Simulation summary

Ca6AgAu2 intermetallic (Immm, No. 71) by r2SCAN meta-GGA → mean Bader basin volume (Ca) 19.8 Å³, mean Bader basin volume (Ag) 57.0 Å³, mean Bader basin volume (Au) 48.6 Å³
lanthanum iridium boride LaIrB (Cmce, No. 64) by r2SCAN meta-GGA → interband ε2 (3 eV) 14, interband ε2 (5 eV) 8.0
MgHfZr intermetallic (P4/nmm, No. 129) by r2SCAN meta-GGA → mean Bader charge (Mg) 0.57 e, mean Bader charge (Hf) 0.04 e, mean Bader charge (Zr) -0.58 e
Al2Cs2O10Si3 (Fdd2, No. 43) by r2SCAN meta-GGA → electron density of states mass 0.46 m_e, effective density of conduction states at 300 K 7.8e+18 per cm³, distance to the next conduction band 1.53 eV, hole mass 4.4 m_e, hole density of states mass 4.9 m_e, effective density of valence states at 300 K 2.7e+20 per cm³
rhombohedral Sb (R-3m) by r2SCAN+rVV10 → electrons per atom (filled shells, Sb 5s) 1.8, band centre from the Fermi level (filled shells, Sb 5s) -9.54 eV, electrons per atom (filled shells, Sb 5p) 3.2, band centre from the Fermi level (filled shells, Sb 5p) -3.52 eV
Mn2Zn3Ga (C2/m) by r2SCAN meta-GGA → nearest neighbours (Zn–Zn) 2.42 Å, nearest neighbours (Zn–Ga) 2.47 Å, nearest neighbours (Mn–Mn) 2.76 Å
lanthanum chromium selenide La3CrSe6 (Pnnm, No. 58) by r2SCAN+rVV10 shifted to the HSE06 gap → refractive index at 589 nm (along a) 3.41, refractive index at 589 nm (along b) 3.40, refractive index at 589 nm (along c) 3.47
NiCu3 (P63/mmc) by r2SCAN meta-GGA → states at the Fermi level per eV per atom of its element (Ni 3d) 0.69, states at the Fermi level per eV per atom of its element (Cu 3d) 0.15
KCaH3 (Pnma) by r2SCAN meta-GGA → electron mass (along c) 0.50 m_e, electron mass (along a) 0.53 m_e, electron mass (along b) 0.88 m_e
strontium gold phosphide Sr6Au3P (P21/c, No. 14) by r2SCAN meta-GGA → resistivity times mean free path along worst axis 94.5 ×10⁻¹⁶ Ω m²
CuAu8In2 (C2/m) by r2SCAN meta-GGA → electrons per atom (filled shells, In 5p) 2.5, band centre from the Fermi level (filled shells, In 5p) -4.19 eV
Ca6PdZn5 intermetallic (Cmmm, No. 65) by r2SCAN meta-GGA → unscreened plasma energy of free electrons 5.36 eV, least unscreened plasma energy over polarisations 5.20 eV, lowest plasmon 9.80 eV, plasmonic quality −ε1/ε2 at 633 nm 1.0, sunlight absorbed by an opaque piece 29 %, daylight through a 10 nm film 52 %
AuAs2 (Pnnm) by r2SCAN meta-GGA → permittivity at 633 nm (ε1) 1.8, permittivity at 633 nm (ε2) 24
C4H2N4S4 (C2/c, No. 15) by r2SCAN+rVV10 → electron mass (at 2° from a) 2.1 m_e, electron mass (along b) 10 m_e, electron mass (at 2° from the normal to the ab plane) 22 m_e
RuCu4Zn5 (Pmmm) by r2SCAN meta-GGA → elastic constant (C44) 107 GPa, elastic constant (C55) 82.3 GPa, elastic constant (C66) 106 GPa
ZrTaNb14 intermetallic (Cmmm, No. 65) by r2SCAN meta-GGA → reflectance (450 nm) 55 %, reflectance (550 nm) 52 %, reflectance (633 nm) 55 %, reflectance (650 nm) 57 %